PbGe2Si7 [R3m]; DFT (r2SCAN) (remark: without LO-TO splitting); ω_max(Γ): 488 cm^-1
cubic W₃Ti [Pm3̄n]; DFT-LDA; density of electronic states g(E) within roughly 0.2 eV on either side of the Fermi level: 1.007 states/eV per atom
CaCoCu2O4 [P4/mmm]; DFT (r2SCAN) (remark: doubtful); VRH shear modulus G: 37.02 GPa; modulus of elasticity (Hill average): 99.81 GPa; elastic stiffness constant C11: 369.8 GPa; elastic stiffness constant C12: 162.6 GPa; elastic stiffness constant C13: 21.01 GPa; elastic stiffness constant C33: 99.16 GPa
VRuCo2 [P4/mmm]; rSCAN; density of electronic states g(E) within roughly 0.2 eV on either side of the Fermi level: 0.904 states/eV per atom; average Fermi velocity: 3.455 10⁵ m/s
trigonal Cu₂Al [P3̄m1]; hybrid DFT (HSE06); density of electronic states g(E) within roughly 0.2 eV on either side of the Fermi level: 0.170 states/eV per atom
cubic BSbO₄ [F4̄3m]; DFT (PBEsol) (remark: doubtful); m_h* (harmonic average over directions): 2.424 m₀
monoclinic Sr₄O₃F₂ [C2/m]; DFT (PBEsol); lowest optical-branch frequency at the BZ center (negative for an imaginary mode): 81.01 cm^-1; average ε_∞: 3.013; isotropic average of the lattice thermal conductivity tensor at 300 K: 4.015 W/(m·K); Tr(κ_L)/3 at 300 K with zero isotopic mass variance: 4.021 W/(m·K); long-wavelength index of refraction (isotropic average): 1.736
tetragonal Mg₂LiNi [P4/mmm]; TPSS; ΔH_f: -0.01 eV/atom
cubic Cr₆PdPtN₂ [Fm3̄m]; PBEsol+DMFT; calculated band-gap energy: 0.00 eV
tetragonal B₇N₅Sb₂ [I4̄m2]; GFN1-xTB (tight binding); cell volume per atom: 9.4 Å^3/atom
orthorhombic KLi₂F₃ [Immm]; DFT (r2SCAN) (remark: without LO-TO splitting); ω_max(Γ): 490 cm^-1
monoclinic magnesium pyrovanadate [C2/m], (100) biaxial strain, ε = -1%; DFT (r2SCAN); calculated band-gap energy: 2.95 eV
rhombohedral germanium(II) telluride, ε_[112̄0] = +1%, uniaxial; DFT (r2SCAN); calculated band-gap energy: 0.53 eV; vs measured: unstrained GeTe (R3m): optical gap = 0.8 eV (crystalline, approximate absorption edge, probably Burstein-shifted above the true gap)
orthorhombic Hf₂PtAu [Cmmm]; revTPSS; density of electronic states g(E) within roughly 0.2 eV on either side of the Fermi level: 0.889 states/eV per atom; average Fermi velocity: 4.571 10⁵ m/s
monoclinic Ag₂Bi₂S₃Se [C2]; DFT (PBEsol) (remark: without LO-TO splitting); ω_max(Γ): 262 cm^-1
W3RuN4 [P-3m1]; hybrid DFT (HSE06); calculated band-gap energy: 0.00 eV